First-principles data

Al3Cu2Ru(101) surface [P4/mmm], 14.2 Å thick; HSE12s; work function Φ 4.45 eV